## dried amorphous SiO2, with strained, exposed Si and 1.4 free OH per nm², MoO2Cl2 adsorbed on a full inhibitor layer of (dimethylamino)trimethylsilane (bound by SiMe3(NMe2) → SiC3H9* + C2H6N*; 0.7 per nm²), 1.45 nm² cell
transition-state theory on optB88-vdW//r2SCAN+rVV10 results
remark: not checked against measurements; one patch of a glass that a learned potential made; the slab has a lower form; with estimated vibrations
Arrhenius activation energy of molecular desorption (400 °C): 0.86 eV
log10 of the rate constant of molecular desorption in s⁻¹ (250 °C): 8.1
log10 of the rate constant of molecular desorption in s⁻¹ (400 °C): 10.0
log10 of the rate constant of molecular desorption in s⁻¹ (550 °C): 11.2